Computed values

At the r2SCAN level, LiYSiO4 in I-4 shows a calculated band gap of 5.35 eV.
According to HSE06, LiLu2AuO4 in R3m has a formation energy of -2.61 eV/atom.